[PET-MAD-S 1.6 (machine-learned potential)] titanium palladium platinum germanide (Ti₄PdPt₃Ge₄) (space group P-43m, cubic): formation energy = -0.88 eV atom⁻¹
[rVV10] InGa₅Te₃Se₃ (space group Cm, monoclinic): cell volume per atom = 29.3 Å^3/atom
[BEEF-vdW] yttrium tungsten oxide (YWO₄) (space group Cmmm, orthorhombic), ε_biax = -3% in the (001) plane: cell volume per atom = 12.9 Å^3/atom
[r²SCAN] indium tungsten oxide (In₆WO₁₂) (space group R-3, rhombohedral), ε_biax = +1.5% in the (0001) plane: calculated lowest direct bandgap = 2.703 eV
[PBEsol+SOC] La2Co4SbAs3 (space group Amm2): magnetization M = 0.34 μB/atom
[GGA-PBEsol] BaCu2Sn (space group R-3m): cell volume per atom = 24.0 Å^3/atom
[HSE] Cd₆Te₅Se (space group Cm, monoclinic), ε_biax = +0.75% in the (010) plane: calculated band gap Eg = 1.29 eV
[GGA-PBEsol] Mg₂GeZn₂O₅ (space group R3m, rhombohedral), with the lattice vectors of Mg₂CdZn₂O₅ (remark: without LO-TO splitting): highest optical phonon frequency at Γ = 585 cm⁻¹
[HSE] magnesium beryllium oxide (MgBe₃O₄) (space group P6₃mc, hexagonal): calculated band gap Eg = 7.66 eV
[GGA-PBEsol] VAuAl (space group P63/mmc) (remark: not the ground state): lowest optical-branch frequency at the BZ center (negative for an imaginary mode) = 75.23 cm⁻¹
[GGA-PBEsol] Ir3PtRh4 (space group R-3m): density of states within about 0.4 eV of the Fermi energy = 1.269 states/eV per atom, isotropic shear modulus μ (Hill approximation) = 191.5 GPa, modulus of elasticity (Hill average) = 481.6 GPa, elastic constant C11 = 615.7 GPa, elastic constant C12 = 205.6 GPa, elastic constant C13 = 177.0 GPa
[GGA-PBEsol] NH₄At (space group Imm2, orthorhombic): lowest optical-branch frequency at the BZ center (negative for an imaginary mode) = -83.06 cm⁻¹, relative permittivity εr (electronic contribution, averaged over directions) = 3.291, n∞ (orientational average) = 1.814
[MACE-MPA-0+D3(BJ) (machine-learned potential)] Hg₆MgS₂Se₅ (space group R3m, rhombohedral): formation energy = -0.34 eV atom⁻¹
[r²SCAN] Sr₃AsCl₃ (space group Pm-3m, cubic): lowest optical-branch frequency at the BZ center (negative for an imaginary mode) = 67.75 cm⁻¹
[r²SCAN+D3(BJ)] lithium calcium arsenide (LiCaAs) (space group P-6m2, hexagonal): hole conductivity effective mass (directional harmonic mean) = 0.732 mₑ
[MACE-MPA-0 (machine-learned potential)] CsKRb₂Ag₄Te₄ (space group I4mm, tetragonal): lowest optical-branch frequency at the BZ center (negative for an imaginary mode) = 32.80 cm⁻¹
[rVV10] nickel selenide (NiSe₂) (space group P-3m1, trigonal): density of states within about 0.4 eV of the Fermi energy = 0.511 states/eV per atom
[r²SCAN] vanadium tantalum silicide (VTaSi) (space group P4/nmm, tetragonal): formation energy = -0.21 eV atom⁻¹
[GGA-PBEsol] lanthanum yttrium platinum germanide (LaYPtGe) (space group Amm2, orthorhombic): bulk modulus B = 86 GPa
[HSE] magnesium zinc oxide (Mg₂ZnO₃) (space group I4/mmm, tetragonal), uniaxial strain ε = +2.4% along [110]: calculated band gap Eg = 4.26 eV
[r²SCAN] CaMgPb (space group P4/nmm), at 2 GPa: lattice constant a = 4.594 angstrom, unit-cell edge length c = 7.663 angstrom, crystallographic density Dx = 5.578 g/cm3, average distance from each atom to its closest neighbor = 3.042 angstrom, ⟨d⟩ from the Pb site to its 9 NNs = 3.151 angstrom
[r²SCAN] MgTiPd2 (space group Immm): cell volume per atom = 15.6 Å^3/atom
[r²SCAN] Nb-V-Mn compound Nb₂VMn₃ (space group P4/mmm, tetragonal), ε_biax = +1% in the (110) plane: lattice constant a = 2.991 angstrom, unit-cell edge length c = 9.069 angstrom, crystallographic density Dx = 8.221 g/cm3, average distance from each atom to its closest neighbor = 2.568 angstrom, shortest Mn nearest-neighbour distance = 2.525 angstrom, maximum first-shell bond length around manganese = 3.125 angstrom
[DFT-LDA] nickel aluminum phosphide (NiAlP) (space group F-43m, cubic): density of states within about 0.2 eV of the Fermi energy = 0.180 states/eV per atom, mean Fermi speed = 4.912 10⁵ m/s, isotropic shear modulus μ (Hill approximation) = 53.19 GPa, modulus of elasticity (Hill average) = 143.4 GPa, elastic constant C11 = 196.0 GPa, elastic constant C12 = 137.3 GPa
[GGA-PBEsol] Ga₂Al₃As₃Sb₂ (space group Imm2, orthorhombic): cell volume per atom = 25.2 Å^3/atom
[N12] rubidium silver oxide (RbAgO₂) (space group Pmmm, orthorhombic), with the lattice vectors of KAgO₂: lowest optical-branch frequency at the BZ center (negative for an imaginary mode) = 89.70 cm⁻¹
[GGA-PBEsol] Ta-W-Ir compound TaWIr₆ (space group P-6m2, hexagonal): elastic constant C33 = 723.1 GPa, elastic constant C44 = 190.5 GPa, Hill-averaged Poisson ratio = 0.257, isotropic aggregate VP = 5.497 km s⁻¹, aggregate shear-wave velocity VS = 3.143 km s⁻¹, Debye temperature (elastic) = 426.7 K
[r²SCAN] Cd₃In₂GaP₃Se₃ (space group Cm, monoclinic), ε_biax = -0.8% in the (010) plane: total energy per atom referenced to zero strain = 1.203 meV/atom, mean in-plane stress (negative in compression) = -0.931 GPa
[HSE12s] Nb-V-Al compound Nb₂V₃Al (space group R-3m, rhombohedral), ε_biax = -2.4% in the (11-20) plane: density of states within about 0.2 eV of the Fermi energy = 0.800 states/eV per atom, total energy per atom referenced to zero strain = 15.28 meV/atom, mean in-plane stress (negative in compression) = -7.240 GPa
[M06-2X] SrAc₂S₂H₄ (space group I4/mmm, tetragonal): calculated band gap Eg = 4.23 eV
[PET-MAD-S 1.6 (machine-learned potential)] CsRbLi4F6 (space group Cmmm) (remark: without LO-TO splitting): highest optical phonon frequency at Γ = 446 cm⁻¹
[PET-MAD-S 1.6+D3(BJ) (machine-learned potential)] BaSiCl₄F₂ (space group I4/mmm, tetragonal): formation energy = -2.44 eV atom⁻¹